crystal  space group  case  theory  calculated smallest direct gap [eV]
orthorhombic In₃GaSe₃S  Pmc2₁  2D form, 1L  vdW-DF2  1.662
monoclinic lithium niobium oxide (Li₂NbO₃)  C2/m  (010) surface, slab thickness = 4.4 Å  r2SCAN+D3(BJ)-ATM  2.860
tetragonal InAl₄PSb₄  I4̄  -  r2SCAN+D3(BJ)  1.806
orthorhombic magnesium cadmium sulfide (MgCd₂S₃)  Immm  (010) surface, slab thickness = 10.7 Å  r2SCAN+rVV10  1.706